DFT results

Task: estimate the DD-PBE0 on HSE06 geometries result for a Cl atom occupying an O lattice site adjacent to a vacant O site in baddeleyite (ZrO2) (charge -2, spin 1/2, on the O site with 4 Zr at a mean 2.21 Å and the O site with 3 Zr at a mean 2.09 Å, about C1 symmetry, nucleus: Zr with 7 O at 2.06 to 2.25 Å, 3.44 Å from the atom with the most spin) (remark: hardly checked against measurements for such a metal; the orbital term is left out, and may be large; the isotropic part lacks core polarization).
Answer: b(⁹¹Zr) (axial hf coupling, A∥ = a + 2b) 0.33 MHz